formula  space group  functional  DOS within ~0.2 eV of EF [states/eV per atom]  Fermi velocity averaged over the Fermi surface [10⁵ m/s]
Sr2Sc  R-3m  OFR2  2.353  1.276
ScHfZnSn  P4mm  HSE  0.766  3.490